First-principles data

| crystal | case | functional | remark | decadic logarithm of the reactive sticking coefficient at 300 °C in the absence of blocking by the layer |
|---|---|---|---|---|
| reaction (CH3)2NNH2* → N(CH3)2* + NH2* on Ru(0001) precovered with 2.9 tmm per nm² | 1.02 nm² cell, tmm: trimethylenemethane | harmonic transition-state theory on RPBE//rev-vdW-DF2 | any barrier to entering the layer is left out; may be too fast, as any rise to the separated fragments isn't counted | -24.2 |